Calculated properties

With HSE, we obtain for Co4Ge4TiZr3 (space group Cm) a formation energy of -0.47 eV/atom.

Calculations on a CaGeTa(101) slab (space group P4/nmm) (10.8 Å film) with optPBE-vdW yield a work function of 2.81 eV.

With GGA-PBEsol, we obtain for the (100) face of strontium tellurate (SrTeO4) (space group Pbcn) (8.4 Å film) an ionization potential of 6.53 eV.

With GGA-PBEsol, we obtain for Mg2In7 (space group P-31m) a volume of 24.5 Å³/atom.

With r²SCAN, we obtain for Ba2Pt3 (space group Cmce) a lattice constant a of 5.556 Å, a lattice constant b of 10.62 Å, a lattice constant c of 8.553 Å, a density of 11.32 g/cm³, a mean distance to the nearest neighbour of 2.920 Å and a shortest distance between two atoms of 2.713 Å.

Calculations on CoPt2Cu2 (space group R3m) with EAM (force field) (remark: without LO-TO splitting) yield a highest zone-center phonon of 267 cm-1.

With SG4, we obtain for an AgAl5TiW2(010) slab (space group Fmm2) (20.2 Å film) (remark: doubtful: it includes the strain energy of another functional's geometry) a surface energy of 1.95 J/m2.

Calculations on a neutral Al vacancy (site 2 of 2) in Al2B4N5As (space group Cm) (24-atom cell) with GGA-PBEsol yield a density of states within about 0.4 eV of the Fermi level of 0.223 states/eV per atom.

Calculations on La substituting for Sr in Sr2Pt3AgAl4 (space group P-4m2) (1 in 8) with r²SCAN yield a density of states within about 0.4 eV of the Fermi level of 0.532 states/eV per atom.

With optPBE-vdW, we obtain for a MnTi4Zr(110) slab (space group C2/m) (7.8 Å film) (remark: doubtful: it includes the strain energy of another functional's geometry) a surface energy of 1.70 J/m2.

Calculations on a B-for-C substitution (B_C) (site 2 of 2) in CMoNTa (space group P3m1) (25% B) with TPSS yield a density of states within about 0.4 eV of the Fermi level of 0.442 states/eV per atom.

Calculations on a neutral vacancy on the N sublattice (V_N) (site 4 of 4) in HfN7Zr6 (space group C2/m) (28-atom cell, from the pure elements) with r2SCAN+D3(BJ)-ATM+SOC (remark: doubtful: it includes the strain energy of another functional's geometry) yield a formation energy of 3.64 eV.

Calculations on a Ti-for-Nb substitution (Ti_Nb) in FeGe2Nb (space group P4/nmm) (1 in 8) with r²SCAN yield a density of states within about 0.4 eV of the Fermi level of 0.364 states/eV per atom, a spin polarisation near the Fermi level of -29.62 %, a net spin moment of the cell of 23.26 μB and a largest spin moment on one atom of 2.881 μB.

Calculations on a neutral vacancy on the vanadium sublattice (v_V) in Ga2NbV2 (space group C2/m) (30-atom cell) with r2SCAN+D3(BJ) yield a density of states within about 0.4 eV of the Fermi level of 0.639 states/eV per atom.

Calculations on a Hf-for-Ti substitution (Hf_Ti) (site 2 of 2) in C3MoTi2W (space group P1) (1 in 8) with GGA-PBEsol yield a substitution energy of 0.29 eV.

Calculations on a neutral Zn-on-Nb antisite (Zn_Nb) in Nb4Ti4Zn (space group I4/mmm) (27-atom cell) with GGA-PBEsol yield a density of states within about 0.4 eV of the Fermi level of 1.164 states/eV per atom.

With r²SCAN, we obtain for an Al-for-Ge substitution (Al_Ge) in Fe5Ge3 (space group P63/mcm) (1 in 12) (remark: doubtful) a substitution energy of -0.96 eV.

With HSEsol, we obtain for an Al4CuNi5(110) slab (space group P4/mmm) (4.1 Å film) a computed band gap of 0.00 eV.

Calculations on Ge4Hf2Ti3 (space group P21/c) with HISS yield a computed band gap of 0.00 eV.

With HISS, we obtain for the (100) surface of arsenopyrite-type RhP2 (space group P21/c) (5.3 Å film) (remark: doubtful: it includes the strain energy of another functional's geometry) a surface energy of 1.48 J/m2.

With GGA-PBEsol, we obtain for HfCoAl (space group P-62m) a lowest optical phonon at the zone centre (negative if imaginary) of 104.9 cm⁻¹.

Calculations on MoRhTaTi (space group F-43m) with r2SCAN+SOC yield a density of states within about 0.2 eV of the Fermi level of 0.434 states/eV per atom and a mean Fermi velocity of 3.348 10⁵ m/s.

Calculations on Se substituting for P (site 3 of 10) in SrSi7P10 (space group P1) (1 in 20) with GGA-PBEsol yield a substitution energy of 0.47 eV.

Calculations on a free-standing 2D crystal of Pd2Se3 (space group Cmcm) (3 layers) with LDA (VWN) yield a computed smallest direct gap of 0.483 eV.

With r²SCAN, we obtain for a neutral Sn vacancy (site 1 of 3) in Ca2RhPt3Sn4 (space group P-4m2) (30-atom cell) a mean outward shift of the defect site's first shell of neighbours of 0.070 Å and a largest shift of a host atom of 0.176 Å.

With r²SCAN, we obtain for a neutral In-on-Al antisite (In_Al) (next to 11 Al and 1 In) in Al8In (space group I4/mmm) (27-atom cell) (remark: doubtful) a density of states within about 0.4 eV of the Fermi level of 0.413 states/eV per atom.

With HSE, we obtain for scheelite-type zirconium germanate a computed widest gap near the Fermi level of 5.777 eV and a computed gap between filled and empty levels of 5.777 eV.

With r²SCAN, we obtain for Ba2SnTe3 (space group P-3m1) an electron effective mass of 0.29 m_e.

Calculations on the (001) surface of Sc2Te3 (space group Fddd) (12.2 Å film) with GGA-PBEsol yield a computed band gap of 0.45 eV.

With PET-OMat-S (machine-learned potential), we obtain for Rh2Pt5 (space group C2/m) a shear modulus (Hill average) of 69.42 GPa, a Young's modulus (Hill average) of 189.6 GPa, a Poisson's ratio (Hill average) of 0.366, a longitudinal speed of sound in a polycrystal of 4.211 km/s, a transverse speed of sound in a polycrystal of 1.938 km/s and an elastic Debye temperature of 262.6 K.

With GGA-PBEsol, we obtain for the (110) surface of Zr4Ag (space group I4/m) (10.0 Å film) a surface energy of 2.29 J/m2.

With SevenNet-l3i5 (machine-learned potential), we obtain for a neutral Pt-on-Cu antisite (Pt_Cu) in AgAl9CuPt (space group P4mm) (48-atom cell, from the pure elements) a formation energy of -1.81 eV.